DFT results

DFT (r2SCAN) gives SrMgCu2Ge2 (P-3m1) a bulk modulus of 71 GPa.